Simulation summary

vitreous SrTiO3, reaction Ti-O + H2O → Ti-OH + H-O of one molecule with one Ti-O bond, at one 1.96 Å bond selected for low product energy, attacked Ti coordinated by 5 O, leaving O by 2 Ti and 1 Sr, its other bonds at 103° and 121° to the breaking bond
functional: transition-state theory on r2SCAN+rVV10
remark: not checked against measurements; a learned potential made the glass; other bonds change too; the search is unsure in glasses with a metal; the attacked bond doesn't fully break; no tunnelling or back reaction
log10 of the rate constant in s⁻¹ (once the molecule is beside the bond, 400 °C): 10.4
log10 of the rate per bond in s⁻¹ (in equilibrium with the gas at 1 bar, 400 °C): 1.6
log10 of the rate constant in s⁻¹ (once the molecule is beside the bond, 900 °C): 11.6
log10 of the rate per bond in s⁻¹ (in equilibrium with the gas at 1 bar, 900 °C): 3.1

gaseous [Mg(OMe)2]2
functional: PBE0-D3(BJ)
shortest Mg-O distance (centre to ligand): 1.769 Å
longest Mg-O distance (centre to ligand): 1.932 Å
intrinsic atomic orbital charge on the central Mg: 1.70 e
Bader charge on the central Mg: 1.76 e
distance between the two central atoms: 2.864 Å